{"formula": "RaNi2(AsO4)2", "sg": "R-3, #148", "xc": "r2SCAN+U", "basal-plane hole effective mass [m_0]": 6.9, "m_h* along c [m_0]": 7.1}